hybrid DFT (HSE06) gives a free-standing 2D crystal of Si3H (Br substitution at the outermost H sites) an ionization potential (IP) of 5.78 eV. DFT-PBEsol predicts that Al5GaSb2As4 [P3m1] has a formation energy of -0.27 eV atom⁻¹. DFT-PBEsol gives the neutral Ti_{Cu} defect in Ti2CuAl [Pmmm] (calculated in a cell of 32 atoms) a D(E) averaged from about 0.4 eV below to about 0.4 eV above E_F of 1.013 states/eV per atom. DFT-PBEsol gives the (110) face of YScAs2 [P4/mmm] (11.2 Å thin film) an avg. NN distance r_NN of 2.746 Å, a slab thickness d between the centres of the outermost atoms of 8.715 Å and a shortest nearest-neighbor distance of 2.643 Å.